compound  space group  case  theory  remark  heat of formation [eV/atom]
W2Mo2Te5Se3  -  sheet  PBEsol  -  -0.3
In2AlAs3  I-4m2  -  r2SCAN  -  -0.5
Hf3ZrAl12  Amm2  -  PBE  -  -0.4
PtGe₂ (platinum digermanide)  No. 58  -  LDA  doubtful: it includes the strain energy of another functional's geometry  -0.4